Q: What does BLYP give for CaMg2Bi2 [P-3m1]?
A: The lattice parameter a is 4.841 Å and the c is 7.882 Å.
As measured, it has a = 4.73, c = 7.68 Å (Al2CaSi2 type, X-ray diffraction).